Calculated properties

With r²SCAN with HSE06 band edges, we obtain for Mg vacancy in Mg2Ti3O8 (P63mc) (site 2b at 1/3 2/3 0) a N$_{unpaired}$ (q = +4) of 0.00, a N$_{unpaired}$ (q = +3) of 1, a N$_{unpaired}$ (q = +2) of 2 and a N$_{unpaired}$ (q = -2) of 0.00. With DFT-r2SCAN, we obtain for the dilute limit of Sn doping in La$_9$Ru$_4$In$_5$ (I4/mmm) (remark: it replaces In) a ΔH$_{sol}$ at saturation of 0.09 eV and a ΔV of -1.2 Å³ per solute atom.